O dangling bond (backed by one Si) near the interface of SiO2 on the polar faces of 4H-SiC, 3.3 Å into the amorphous SiO₂ from interface 1, the Si face (0001) of 4H-SiC against SiO₂; HSE06 (remark: one site in one model); net spin magnetic moment in charge state -1 0.00 μB; shortest bond length of the O atom, to Si, charge state -1 1.528 angstrom; IAO charge of the O atom, charge state -1 -1.03 e